DFT results

the 180-degree domain wall on (10-10) in R3c-phase LiTaO3 (the X wall) was studied in HSE06 on r2SCAN+rVV10 geometries (remark: not checked against measurements; the cell's two walls differ), where its ΔE‡ for a one-step displacement of the whole domain wall, per wall area equals 10.9 mJ/m².